InSnSb [P3m1], (11-20) surface, 4.3 Å film by HSE => ionization potential (IP) 4.3 eV
HgTlCl, thin film exposing the (100) face, ca. 9 Å thick, in the ordered crystal's own setting, outermost Cl sites occupied by I by HISS => ionization potential (IP) 5.3 eV
BeZnS2, thin film exposing the (010) face, t_film ≈ 12 Å, surface ∥ parent {10-10}_hex by HSE => ionization potential (IP) 6.7 eV
MgSiPAs, thin film exposing the (010) face, thickness ≈ 8 Å, indexed as {110} in the underlying tetragonal cell, Bi substituted for the outermost As by HSE12 => ionization potential (IP) 5.4 eV
Hf4TiSSe9 [Cm], sheet, 1 layer by optB88-vdW => ionization potential (IP) 5.7 eV
trigonal HgSbAs [P3m1, #156], (11-20) surface, slab thickness = 4.0 Å by HSE => ionization potential (IP) 4.8 eV
ordered HfPtS1.5Se2.5, neutral selenium-site vacancy (site 3 of 3) in a sheet, 36 atoms/cell by HISS (remark: doubtful) => ionization potential (IP) 6.2 eV
rhombohedral YScCSe [R3m, #160], (11-20) surface, slab thickness = 5.4 Å by HSE => ionization potential (IP) 3.9 eV
GaAlS3, neutral sulfur-site vacancy (next to 3 Al and 1 Ga) in a sheet, 20 atoms/cell by HSE (remark: doubtful) => ionization potential (IP) 6.7 eV
orthorhombic ordered Hg0.6Zn0.4Se0.2Te0.8 [Imm2, #44], (010) surface, slab thickness = 4.4 Å by HSE => ionization potential (IP) 5.4 eV
Cs2SnCl4Br2 [I4/mmm], (100) surface, 7.5 Å film by N12 => ionization potential (IP) 6.7 eV
tetragonal ordered CdS0.2Se0.8 [I-4, #82], (100) surface, slab thickness = 4.8 Å by vdW-DF2 => ionization potential (IP) 6.1 eV
monoclinic ZrBrCl [P21/m, #11], 2D form, layer count 2 by LDA => ionization potential (IP) 4.6 eV
Tl5BiTe4, thin film exposing the (110) face, ~9 Å thick, indexed on the ordered crystal's axes by r²SCAN => ionization potential (IP) 4.6 eV
cubic KNa2P [Fm-3m, #225], (110) surface, slab thickness = 10.1 Å by LAK => ionization potential (IP) 2.7 eV
trigonal Li3YAs2 [P-3m1, #164], (11-20) surface, slab thickness = 12.6 Å by GGA-PBEsol => ionization potential (IP) 3.8 eV